Simulation summary

compound & system & method & remark & result \\
\hline
InGaZnO$_{4}$ in the amorphous state & O atom (bonded to 1 In, 1 Ga and 2 Zn; 3.43 Å from the defect) at an O vacancy holding two H (charge +2; as one H on metal and a hydroxyl; the missing O was bonded to 3 In and 1 Ga; nearest metals In at 2.1 Å, In at 2.2 Å, Ga at 2.3 Å, In at 2.4 Å and Ga at 3.4 Å) & LAK on r²SCAN geometries & such values missed their lab check; a learned potential made the glass & electric quadrupole coupling constant C_Q of the O-17 nucleus -2.44 MHz \\
dried amorphous SiO$_{2}$ surface with strained, exposed Si and a free OH density of 1.4 nm⁻² & C atom (bonded to H, O and C) of intact adsorbed benzaldehyde, surface coverage 0.69 nm⁻² & r²SCAN on r²SCAN+rVV10 geometries & one small patch, and a learned potential made the glass; the surface is metastable, as it has a lower form; at best metastable, as a reacted form is lower; less sure, as electrons probably drifted into a level that the hole pulls down & final-state partial charge on C from Bader analysis, including the charge of the core hole -0.28 e; adsorbate's uptake of Bader electrons in response to core ionisation (overstates the charge transfer) 0.27 \\
pristine amorphous HfO$_{2}$ surface & reaction Hf(tfac)2* + Htfac(g) → Hf(tfac)3* + H* (on O) (tfac = trifluoroacetylacetonate) at a top Hf atom (originally bonded to 5 O), cell area 1.19 nm² & rev-vdW-DF2//r²SCAN+rVV10 & not checked against measurements; a state may be metastable; crowded by its periodic images; one patch of a glass that a learned potential made & ligand-uptake reaction energy -0.84 eV \\
the reaction Ru(cyclo[C(CH2CH2)CHCHCHCHCH])(CH2CHCHCH2)* → Ru(CH2CHCHCH2)* + cyclo[C(CH2CH2)CHCHCHCHCH]* on Ru(10-15) & - & RPBE//rev-vdW-DF2 & this method puts whole depositions too far uphill; a bond is so stretched that an adsorbate may be little more than its pieces & ΔE$_{r}$ (each adsorbed species calculated separately) -0.81 eV \\
initially bare CoSi2(111), ending in a Si-Co-Si trilayer, after adsorbing 12.8 F per nm² & 1.10 nm² cell & rev-vdW-DF2//r²SCAN+rVV10 & a rebuilt layer, which a real surface needn't reach & work function Φ 6.80 eV; ΔΦ relative to the unmodified surface 1.50 eV \\